Computed values

| crystal | symmetry | system | method | remark | result |
|---|---|---|---|---|---|
| AuIn$_{2}$ (C$_{1}$) for In richness = 1 | - | - | PBE | - | ⟨Φ⟩ 3.95 eV; spread in work function 8 meV; mean surface stress ⟨f⟩ 0.322 N/m |
| PbRh$_{2}$Th$_{2}$ | Cmmm, #65 | - | r2SCAN | - | mean atomic volume 24.3 A^3/atom |
| MgZr | P-3m1 | - | r2SCAN | - | calculated density 4.13 g/cc; decomposition energy (negative if stable) 65 meV per atom; E$_{coh}$ 3.66 eV per atom; DOS at E$_{F}$ 0.82 per eV per atom |
| H–Si–Si–NH$_{2}$ surface dimer under +0.5% strain | - | - | VASP (PBE, initial state) | - | Si 2p chemical shift for the left atom -0.01 eV; ΔE$_{B}$(Si 2p) of the right atom 0.32 eV |
| Mg$_{3}$La | Fm$\bar{3}$m, #225 | - | r2SCAN | - | total magnetic moment per atom 0.00 μB per atom |
| AcCaTeI$_{3}$ | P2$_{1}$/m, #11 | - | r²SCAN+rVV10 | - | total magnetic moment per atom 0.00 μB per atom |
| Ca2AlNbO6 | R-3 | - | HSE06 | - | computed direct band gap 5.15 eV |
| Li2SnTe3 | C2/m | - | r²SCAN+rVV10 | - | mean atomic volume 26.6 A^3/atom |
| Zn2P2S6 | C2/m | - | HSE06+D3 | - | total magnetic moment per atom 0.00 μB per atom |
| Rh3Te2 | Cmcm | - | r2SCAN | - | calculated density 10.39 g/cc; decomposition energy (negative if stable) 36 meV per atom; E$_{coh}$ 4.45 eV per atom; DOS at E$_{F}$ 0.62 per eV per atom |
| W$_{6}$Sc$_{3}$MgN$_{12}$ | P312, #149 | - | r2SCAN | - | elastic shear modulus 187 GPa; Young's modulus of elasticity 457 GPa |
| ferrielectric InCuP$_{2}$S$_{6}$ | - | - | r2SCAN | - | calculated density 3.26 g/cc; decomposition energy (negative if stable) 0 meV per atom; E$_{coh}$ 3.53 eV per atom |
| MgK$_{2}$Cl$_{4}$ | I4/mmm, #139 | - | r2SCAN | - | stabilisation energy of the self-trapped hole relative to the delocalised hole 1.10 eV; position of the hole polaron level relative to the valence band edge 3.02 eV |
| Nb$_{10}$Ge$_{7}$ | P$\bar{3}$1m, #162 | - | r2SCAN | - | calculated density 8.39 g/cc; decomposition energy (negative if stable) 8 meV per atom; E$_{coh}$ 5.90 eV per atom; DOS at E$_{F}$ 0.57 per eV per atom |
| Au$_{2}$Ac$_{3}$Si$_{2}$ | Imm2, #44 | - | r2SCAN | - | computed bandgap 0.00 eV |
| BaPd2Ga2 | I4/mmm | - | r2SCAN | - | total magnetic moment per atom 0.00 μB per atom |
| gate stack of 3.2 nm HfO$_{2}$ on 1.4 nm SiO$_{2}$ with isolated Zr dopants in the HfO$_{2}$ | - | - | PBEsol | - | equivalent oxide thickness 2.12 nm |
| RbAl(SeO4)2 | P-3 | - | r2SCAN | - | total magnetic moment per atom 0.00 μB per atom |
| CdTe: CdTe with 1 In and 1 P added, and 1 Cd and 2 Te removed, in charge state −2, structure f2f9c9 | - | - | Our DFT code (PBEsol) | - | energy change from the start -0.34 eV |
| Ti2IrCuSn2 | I-42d | (001) surface | r2SCAN | may be polar | surface energy γ 1.92 J/m2 |
| CaB$_{2}$C$_{2}$ | I4/mcm, #140 | - | HSE06 | - | computed bandgap 1.00 eV |
| C in Al17Ga31N48 at −0.5% strain | - | - | VASP (PBEsol, Makov-Payne) | - | depth of E(+/−) -0.439 eV; U_eff 0.956 eV; optical ionisation energy 0.652 eV |
| CuAlO$_{2}$ grown in a hydrogen ambient (10^−2 bar, 650 °C, anion share 1, Cu share 0.5) with Mg at a doping level of 10^20.1 cm⁻³ and given a post-growth anneal at 500 °C | - | - | HSE06 defect energies in mass-action equilibrium | hydrogen from H2 or its compound with the anion, whichever gives it the lower chemical potential; an upper limit | log10 of the number of compensating elementary charges per cm³ 12 |
| ScTlO$_{2}$ | Pmmn, #59 | - | r²SCAN+rVV10 | - | mean atomic volume 16.2 A^3/atom |
| Pd3Rh/Rh(111) at +2% strain, 200 °C | - | - | RPBE | - | d-band center ε$_{d}$ -2.09 eV; minimum exchange energy with the second layer 0.59 eV; adsorption energy (ΔE$_{ads}$) for CO -1.66 eV |
| SnGaIrLaSi(100) surface | P4/nmm, #129 | - | r2SCAN | - | WF 4.05 eV |
| Ni$_{2}$Tb$_{5}$Te$_{2}$ | Cmcm, #63 | - | r2SCAN | - | mean atomic volume 26.6 A^3/atom |
| GaSb–20% AlSb solid solution with 10^20.6 cm⁻³ Zn doping, grown at 700 °C (anion share 0.8) | - | - | VASP (PBEsol with hybrid band edges) | - | log10 of the hole concentration in cm⁻³ 20.49; log10 of the number of compensating elementary charges per cm³ 19.59; supersaturation (μ − μ$_{sat}$) 0.110 eV |
| LaH3 | Fm-3m | (110) surface | r²SCAN+rVV10 | - | surface energy γ 0.99 J/m2 |
| platinum on the (111) face of iridium at 200 °C | - | - | VASP (RPBE) | - | d-band center ε$_{d}$ -2.41 eV; minimum exchange energy with the second layer 0.46 eV; atop M–CO stretch frequency 493 cm⁻¹; adsorbate desorption temperature 310 K; CO* coverage 0.11 ML |
| ZrAg$_{2}$Cs$_{2}$Te$_{4}$ | C222, #21 | - | r²SCAN+rVV10 | - | total magnetic moment per atom 0.00 μB per atom |
| Bi$_{2}$Mg$_{2}$Ra | P$\bar{3}$m1, #164 | - | r²SCAN+rVV10 | - | calculated density 6.54 g/cc; decomposition energy (negative if stable) -96 meV per atom; E$_{coh}$ 2.82 eV per atom |